First-principles data

crystal  space group  system  method  remark  density of states within about 0.4 eV of the Fermi level [states/eV per atom]
MoN (molybdenum mononitride)  P6_3/mmc  nitrogen-site oxygen, doped with 6.25% oxygen  r2SCAN  -  0.434
lanthanum nickel iridium germanide (La2Ni3IrGe4)  P4mm  neutral germanium-on-nickel antisite (5-fold site), simulation box of 30 atoms  HSE12  -  0.397
La2Pd6Zn  P-3m1  neutral B interstitial, 27-atom cell  HSE06  -  0.256
titanium tantalum germanide (Ti3Ta3Ge4)  Amm2  -  PBEsol  -  0.398
Hf3Ti4C3N4  I4mm  nitrogen-site oxygen (site 2 of 4), doped with 12.5% oxygen  PBEsol  -  0.325
TiS2 (titanium disulphide)  P4_2/mnm  -  optB86b-vdW+SOC  -  0.217
hafnium zinc gallium nitride (Hf4ZnGaN2)  P-6m2  neutral zinc-site vacancy, simulation box of 32 atoms  r²SCAN+SOC  -  0.372
magnesium gold arsenide (MgAu5As)  P4/mmm  neutral arsenic-site vacancy, simulation box of 28 atoms  r2SCAN  doubtful  0.309